Calculated properties

Crystal, Space group, System, Theory, Remark, ΔE_f [eV/atom], observed
Li2TaNbO6, R-3, -, optB88-vdW, doubtful: it includes the strain energy of another functional's geometry, -3.1, -
YIn2GaN4, I4/mmm, -, LDA, doubtful: it includes the strain energy of another functional's geometry, -0.6, -
CsKPb2I6, P4/mmm, -, LDA, doubtful: it includes the strain energy of another functional's geometry, -1.2, -
TiSnS2Se2, P3m1, -, r²SCAN+D3(BJ), -, -0.9, -
RhCo4Ag, P-6, -, PBE, -, 0.2, -
MoReTe4, Cm, -, r²SCAN+rVV10, doubtful: it includes the strain energy of another functional's geometry, -0.1, -
rhombohedral GeBiGaS4, R3m, -, LDA, -, -0.4, -
tetragonal intermetallic CuIn2, I4/mmm, -, RPBE, doubtful: it includes the strain energy of another functional's geometry, 0.1, -
hexagonal calcium cadmium germanide (CaCdGe), P-62m, -, revPBE, doubtful: it includes the strain energy of another functional's geometry, -0.4, -
orthorhombic cobalt aluminide, Pmm2, starting from the Pm structure, LDA, doubtful: it includes the strain energy of another functional's geometry, -0.3, "CoAl (CsCl type, Pm-3m): formation enthalpy = -26.4 kcal/mol, or -0.572 eV/atom"
CaF2-type nickel disilicide, -, -, MACE-MPA-0 (machine-learned potential), -, -0.4, formation enthalpy = -94.2 kJ/mol (298 K)
rhombohedral In4P2AsSb, R3m, -, PET-OMat-S (machine-learned potential), -, -0.2, -
TiSnWSe6, Cm, -, PBE+rVV10L, doubtful: it includes the strain energy of another functional's geometry, -0.6, -
monoclinic K2V2O3F2, C2/m, -, PBE+U, -, -2.5, -
AgCu2Sn, Amm2, -, PBEsol, -, 0.0, -
BaSnHf2O6, Pmm2, -, PBE, doubtful: it includes the strain energy of another functional's geometry, -2.9, -
MoNiSi, F-43m, -, PBE, doubtful: it includes the strain energy of another functional's geometry, 0.0, -
tetragonal magnesium mercury iodide (MgHgI4), P-4m2, -, r²SCAN+D3(BJ), doubtful: it includes the strain energy of another functional's geometry, -1.0, -
cubic intermetallic Li2CdPb, Fm-3m, -, PBE, doubtful: it includes the strain energy of another functional's geometry, -0.3, -
Cd3MnSe4, Pmm2, -, r²SCAN, -, -0.8, -
tetragonal intermetallic RuRhAl, I4mm, -, PBE, -, -0.4, -
GeCdZn2O4, Pm, -, MACE-MPA-0 (machine-learned potential), -, -1.3, -
Ta2O5, Pbam, -, LDA, -, -3.1, Ta2O5 (phase not stated): formation enthalpy = -489 kcal/mol (298 K)
orthorhombic niobium rhenium boride (NbReB), Fmmm, -, MACE-MPA-0 (machine-learned potential), -, -0.4, -
trigonal W3MoS7Se, P3m1, -, PBE+D3(BJ), -, -0.9, -
monoclinic gold bismuth selenide (AuBiSe4), P2/m, -, SevenNet-l3i5 (machine-learned potential), -, -0.2, -
Sn2SiC, Cm, -, WC, doubtful: it includes the strain energy of another functional's geometry, 0.5, -
monoclinic tungsten molybdenum oxide (WMoO6), P2_1/m, -, PBE, doubtful: it includes the strain energy of another functional's geometry, -2.0, -
trigonal scandium copper gallium oxide (ScCu2GaO4), P-3m1, -, PBEsol, -, -1.9, -
tetragonal intermetallic Cu2InSn, P4/mmm, -, PBE, doubtful: it includes the strain energy of another functional's geometry, 0.3, -
MoReS4, -, sheet, PBEsol, -, -0.7, -
tetragonal Zr2CS2, I4/mmm, -, r²SCAN, doubtful: it includes the strain energy of another functional's geometry, -1.0, -